Computed values

Within DFT (PBE), the neutral Ta vacancy (V_Ta) in CsCl-type TaW (cell size N_atoms = 32) is found to have a mean outward displacement of first-shell atoms from the defect site of -0.065 Å and a greatest distance moved by any host atom of 0.065 Å.
Neutral antisite In on the P sublattice (In_P) (next to 1 Ga and 3 In) in Ga1 In4 P2 Sb3 (Cm) (cell size N_atoms = 30) was studied in DFT (PBE), where its mean outward displacement of first-shell atoms from the defect site equals 0.172 Å and its greatest distance moved by any host atom equals 0.307 Å.
Within r2SCAN meta-GGA, the neutral Se vacancy (V_Se) in stannite-type CuZn₂InSe₄ (cell size N_atoms = 32) is found to have a mean outward displacement of first-shell atoms from the defect site of 0.024 Å and a greatest distance moved by any host atom of 0.794 Å.
The neutral Se vacancy (V_Se) in Cd3 Se1 Te2 (P6₃mc) (cell size N_atoms = 36) was studied in DFT (PBE), where its mean outward displacement of first-shell atoms from the defect site equals 0.039 Å and its greatest distance moved by any host atom equals 0.867 Å.
The neutral Cd vacancy (V_Cd) (site 1 of 4) in Cd4 Se4 Te1 Zn1 (Cm) (cell size N_atoms = 30) was studied in DFT (PBE), where its mean outward displacement of first-shell atoms from the defect site equals -0.344 Å and its greatest distance moved by any host atom equals 0.415 Å.
Within DFT-LDA, a neutral W vacancy (site 1 of 2) in NbW2MoSi8 (P2/m) (24-atom cell) is found to have a mean outward displacement of first-shell atoms from the defect site of -0.036 Å and a greatest distance moved by any host atom of 0.057 Å.
Within DFT (PBE), the neutral W vacancy (V_W) in C1 N2 Nb2 W1 (P3m1) (cell size N_atoms = 24) is found to have a mean outward displacement of first-shell atoms from the defect site of 0.115 Å and a greatest distance moved by any host atom of 0.120 Å.
Neutral antisite S on the Li sublattice (S_Li) in Li1 P1 S3 (C2/m) (cell size N_atoms = 30) was studied in DFT (PBE), where its mean outward displacement of first-shell atoms from the defect site equals 0.022 Å and its greatest distance moved by any host atom equals 0.401 Å.
The neutral Si vacancy (V_Si) in O4 Si1 Ti1 (Cmmm) (cell size N_atoms = 24) was studied in DFT (PBE), where its mean outward displacement of first-shell atoms from the defect site equals 0.239 Å and its greatest distance moved by any host atom equals 0.473 Å.
Within DFT-LDA, the neutral Cu vacancy (V_Cu) (site 2 of 3) in Au1 Cu3 Sn4 (C2) (cell size N_atoms = 32) is found to have a mean outward displacement of first-shell atoms from the defect site of -0.071 Å and a greatest distance moved by any host atom of 0.158 Å.
Within DFT (PBEsol), neutral antisite Zn on the Hg sublattice (Zn_Hg) in Fe2 Hg1 Sb4 Zn1 (P3̄m1) (cell size N_atoms = 48) is found to have a mean outward displacement of first-shell atoms from the defect site of -0.085 Å and a greatest distance moved by any host atom of 0.101 Å.
A neutral Pb vacancy (8-fold site) in Pb3ZrTi2O9 (Pm) (30-atom cell) was studied in r2SCAN meta-GGA, where its mean outward displacement of first-shell atoms from the defect site equals 0.221 Å and its greatest distance moved by any host atom equals 0.722 Å.
The neutral Mg vacancy (V_Mg) in Bi1 K1 Mg1 (P4/nmm) (cell size N_atoms = 24) was studied in r2SCAN meta-GGA, where its mean outward displacement of first-shell atoms from the defect site equals -0.010 Å and its greatest distance moved by any host atom equals 0.119 Å.
Within DFT (PBE), the neutral In vacancy (V_In) in Fe1 In2 Mn1 O6 (P6̄m2) (cell size N_atoms = 30) is found to have a mean outward displacement of first-shell atoms from the defect site of 0.304 Å and a greatest distance moved by any host atom of 0.381 Å.
Within DFT-LDA, neutral antisite Ga on the Sb sublattice (Ga_Sb) (site 5 of 5) in Ga6 P1 Sb5 (P1) (cell size N_atoms = 24) is found to have a mean outward displacement of first-shell atoms from the defect site of -0.166 Å and a greatest distance moved by any host atom of 0.195 Å.
Neutral antisite Ga on the Al sublattice (Ga_Al) in Al1 Ga3 P4 (P3m1) (cell size N_atoms = 32) was studied in DFT (PBE), where its mean outward displacement of first-shell atoms from the defect site equals 0.005 Å and its greatest distance moved by any host atom equals 0.009 Å.
Within DFT (PBE), a neutral W vacancy in TaW2N3 (P-6m2) (24-atom cell) is found to have a mean outward displacement of first-shell atoms from the defect site of 0.046 Å and a greatest distance moved by any host atom of 0.097 Å.
Within DFT (PBEsol), the neutral Ti vacancy (V_Ti) (next to 4 C and 2 N) in C1 N1 Ti2 (P1̄) (cell size N_atoms = 32) is found to have a mean outward displacement of first-shell atoms from the defect site of 0.068 Å and a greatest distance moved by any host atom of 0.098 Å.
Within DFT (PBE), neutral antisite Ga on the P sublattice (Ga_P) (site 2 of 2) in As1 Ga4 P3 (P4̄m2) (cell size N_atoms = 32) is found to have a mean outward displacement of first-shell atoms from the defect site of 0.088 Å and a greatest distance moved by any host atom of 0.089 Å.
Within PBE+D3(BJ), the neutral S vacancy (V_S) (site 3 of 3) in Mo2 S3 Se5 W2 (P3m1) (cell size N_atoms = 36) is found to have a mean outward displacement of first-shell atoms from the defect site of 0.011 Å and a greatest distance moved by any host atom of 0.091 Å.
The neutral Bi vacancy (V_Bi) in β-Bi₂Pd (biaxially strained by -1.2% in the (001) plane, cell of 27 atoms) was studied in PBE+D3(BJ), where its mean outward displacement of first-shell atoms from the defect site equals -0.057 Å and its greatest distance moved by any host atom equals 0.192 Å.
Within PBE+D3(BJ), a neutral Ga-on-Te antisite (site 2 of 2) in InGa3Te2S2 (P3m1) (32-atom cell) is found to have a mean outward displacement of first-shell atoms from the defect site of 0.086 Å and a greatest distance moved by any host atom of 0.111 Å.
The neutral Ge vacancy (V_Ge) in Ge1 Si3 (P3m1) (cell size N_atoms = 36) was studied in r2SCAN meta-GGA, where its mean outward displacement of first-shell atoms from the defect site equals -0.159 Å and its greatest distance moved by any host atom equals 0.218 Å.
Within DFT (PBE), neutral antisite Ge on the Si sublattice (Ge_Si) in Ge7 Si1 (R3m) (cell size N_atoms = 32) is found to have a mean outward displacement of first-shell atoms from the defect site of 0.038 Å and a greatest distance moved by any host atom of 0.044 Å.
Within DFT (PBEsol), a neutral Zr vacancy (site 1 of 2) in HfZr3O8 (I-42m) (24-atom cell) is found to have a mean outward displacement of first-shell atoms from the defect site of 0.223 Å and a greatest distance moved by any host atom of 0.292 Å.
Within r2SCAN meta-GGA, the neutral O vacancy (V_O) (next to 1 Cu and 1 Sn) in Cd3 Cu2 O8 Sn3 (C2) (cell size N_atoms = 32) is found to have a mean outward displacement of first-shell atoms from the defect site of -0.344 Å and a greatest distance moved by any host atom of 0.589 Å.
The neutral In vacancy (V_In) in zinc-blende InP (cell size N_atoms = 32) was studied in DFT (PBEsol), where its mean outward displacement of first-shell atoms from the defect site equals -0.215 Å and its greatest distance moved by any host atom equals 0.215 Å.
Within DFT (PBE), neutral antisite Te on the Ni sublattice (Te_Ni) in 1T-NiTe₂ (P3̄m1) (cell size N_atoms = 27) is found to have a mean outward displacement of first-shell atoms from the defect site of 0.301 Å and a greatest distance moved by any host atom of 0.301 Å.
A neutral Te-on-Se antisite (site 2 of 3) in WMoSe3Te (P3m1) (24-atom cell) was studied in PBE+D3(BJ), where its mean outward displacement of first-shell atoms from the defect site equals 0.045 Å and its greatest distance moved by any host atom equals 0.046 Å.
A neutral In-on-Al antisite in InAlO3 (C2/m) (30-atom cell) was studied in DFT (PBEsol), where its mean outward displacement of first-shell atoms from the defect site equals 0.224 Å and its greatest distance moved by any host atom equals 0.285 Å.
The neutral Ni vacancy (V_Ni) in Al3 Cu2 Ni1 (P2/m) (cell size N_atoms = 24) was studied in DFT (PBE), where its mean outward displacement of first-shell atoms from the defect site equals -0.038 Å and its greatest distance moved by any host atom equals 0.061 Å.
Within DFT (PBEsol), the neutral Cl vacancy (V_Cl) (site 2 of 3) in Br1 Cl5 Li6 (P2/m) (cell size N_atoms = 24) is found to have a mean outward displacement of first-shell atoms from the defect site of -0.021 Å and a greatest distance moved by any host atom of 0.030 Å.